At the rMS-RPBEl level, the (110) surface of Mg5ZnGa4 [P4/mmm] (9.3 Å film) (remark: doubtful: it includes the strain energy of another functional's geometry) shows a surface energy of 0.65 J/m2.
At the PBEsol level, the (110) surface of TiTa4W5 [P4/mmm] (6.8 Å film) shows a surface energy of 3.09 J/m2.
According to HSE06, the SrTiO3 (10-11) surface [#148] (4.4-Å-thick slab) has a surface energy of 0.60 J/m2.
At the OFR2 level, the Rh2Pt5 (001) surface [#12] (12.2-Å-thick slab) (remark: doubtful: it includes the strain energy of another functional's geometry) shows a surface energy of 2.31 J/m2.
At the LDA level, the SrNiSi3 (100) surface [#107] (12.4-Å-thick slab) (remark: doubtful: it includes the strain energy of another functional's geometry) shows a surface energy of 1.14 J/m2.
At the r²SCAN+D3(BJ)-ATM level, the Ca2LaBiO6 (11-20) surface [#148] (6.0-Å-thick slab) shows a surface energy of 1.13 J/m2.
According to r2SCAN, the (110) surface of La2AuP2O [C2/m] (8.0 Å film) has a surface energy of 1.15 J/m2.
At the BEEF-vdW level, the MgPt2Zn2Ga2 (11-20) surface [#166] (6.5-Å-thick slab) (remark: doubtful: it includes the strain energy of another functional's geometry) shows a surface energy of 0.92 J/m2.